Calculated properties

According to TASK, KSePTe (No. 9) has a hole effective mass mh* harmonically averaged over directions of 1.198 mₑ.
At the HLE17 level, Zn5MgS3Se3 (No. 156) shows a hole effective mass mh* harmonically averaged over directions of 0.540 mₑ.